First-principles data

| compound | symmetry | theory | remark | result | experiment |
|---|---|---|---|---|---|
| N-Nb2O5 | - | DFT-HSE06 | - | theoretical least direct gap 3.48 eV | Nb2O5 (orthorhombic, Pbam): band gap 3.5 eV |
| Ga5 O12 Pu3 | Ia-3d, cubic | DFT-r2SCAN | the magnetic order is undecided | magnetic moment 0.25 μB per atom | - |